Calculated properties

Compound & Space group & Functional & Formation energy from the elements [eV atom⁻¹] \\
\hline
La2CuAl7 & P-4m2 & DFT-r2SCAN & -0.42 \\
tetragonal W$_{2}$Ga$_{5}$ & P4/mbm, No. 127 & DFT-r2SCAN & 0.04 \\
tetragonal Zr$_{8}$CoNi$_{2}$ & I4/mmm, No. 139 & DFT-r2SCAN & -0.11 \\
orthorhombic Nb$_{6}$AlSn & Amm2, No. 38 & DFT-r2SCAN & -0.20 \\
KInGa2I4 & P2/m & r2SCAN+rVV10 & -0.66 \\
monoclinic Nb$_{3}$Se$_{5}$Cl$_{7}$ & P2$_{1}$/m, No. 11 & r2SCAN+rVV10 & -1.24 \\
monoclinic NaBa$_{2}$NpO$_{6}$ & C2/m, No. 12 & DFT-r2SCAN & -2.92 \\
monoclinic Ag$_{3}$PbBr$_{2}$F$_{6}$ & C2/m, No. 12 & DFT-r2SCAN & -1.37 \\
monoclinic Zr$_{4}$Ir$_{2}$In$_{5}$ & P2/m, No. 10 & DFT-r2SCAN & -0.61 \\
SrLa4Al4TiO15 & Cmmm & DFT-r2SCAN & -3.58 \\
tetragonal Nb$_{2}$Zn & P4$_{2}$/mnm, No. 136 & DFT-r2SCAN & -0.11 \\
monoclinic K$_{2}$CdNp$_{3}$O$_{12}$ & C2/m, No. 12 & DFT-r2SCAN & -2.51 \\
orthorhombic Ca$_{5}$Pd & Pnma, No. 62 & DFT-r2SCAN & -0.28 \\
triclinic C$_{26}$H$_{6}$F$_{4}$N$_{4}$S$_{4}$ & P$\bar{1}$, No. 2 & r2SCAN+rVV10 & 0.04 \\
orthorhombic Mg$_{3}$Zn$_{3}$In$_{8}$ & Immm, No. 71 & DFT-r2SCAN & -0.01 \\
monoclinic PbHgGa$_{2}$I$_{8}$ & C2/m, No. 12 & r2SCAN+rVV10 & -0.49 \\
orthorhombic Sr$_{2}$Ag$_{5}$Ga$_{4}$ & Fmmm, No. 69 & DFT-r2SCAN & -0.26 \\
tetragonal La$_{2}$Ag$_{5}$Al$_{3}$ & P$\bar{4}$m2, No. 115 & DFT-r2SCAN & -0.29 \\
orthorhombic La$_{3}$NiBi & Pnma, No. 62 & r2SCAN+rVV10 & -0.68 \\
monoclinic Sr$_{2}$CuReO$_{6}$ & C2/m, No. 12 & DFT-r2SCAN & -2.24 \\
hexagonal Zr$_{4}$C$_{2}$SeS & P$\bar{6}$m2, No. 187 & DFT-r2SCAN & -1.47 \\
tetragonal C$_{8}$H$_{24}$FeGe$_{4}$N$_{2}$S$_{10}$ & I$\bar{4}$, No. 82 & r2SCAN+rVV10 & -0.26 \\
monoclinic Sr$_{3}$In$_{4}$Sn$_{2}$ & C2/m, No. 12 & DFT-r2SCAN & -0.60 \\
tetragonal Ce$_{4}$SnSe$_{3}$ & I4/mmm, No. 139 & r2SCAN+rVV10 & -1.81 \\
SrScPt2 & R-3m & DFT-r2SCAN & -1.00 \\
Cs4Ti3S14 & C2/c & r2SCAN+rVV10 & -1.22 \\
hexagonal TaNiRh & P6$_{3}$/mmc, No. 194 & DFT-r2SCAN & -0.44 \\
tetragonal ScNi$_{2}$Cu & P4/mmm, No. 123 & DFT-r2SCAN & -0.32 \\
trigonal AcScNpO$_{6}$ & P$\bar{3}$1c, No. 163 & DFT-r2SCAN & -3.52 \\
monoclinic Ba$_{3}$CuNb$_{2}$O$_{9}$ & C2/m, No. 12 & r2SCAN+U & -2.97 \\
tetragonal Rh$_{4}$Zn$_{2}$AlSn & P4/mmm, No. 123 & DFT-r2SCAN & -0.70 \\
orthorhombic La$_{6}$Mg$_{5}$Al & Cmmm, No. 65 & DFT-r2SCAN & -0.17 \\